Calculated properties

B3P2Sb in Imm2, +1.2% uniaxial strain along [100] by PBEsol -> distance from boron to the furthest atom in its first coordination sphere 2.203 Å, mean transverse normal strain -0.156 %